Simulation summary

InGaZnO₄ quenched into the amorphous state at 3 K ps⁻¹, O atom (bonded to 3 In and 1 Ga; 3.10 Å from the defect) at an O vacancy holding two H (charge 0; as two H on metals; the missing O was bonded to 2 In and 1 Zn; nearest metals In at 2.0 Å, In at 2.1 Å, Zn at 2.2 Å, Ga at 2.9 Å and Zn at 3.3 Å) by r2SCAN (remark: such values missed their lab check; a learned potential made the glass) → ¹⁷O NMR quadrupolar coupling parameter C_Q 1.90 MHz, quadrupolar asymmetry parameter ηQ 0.89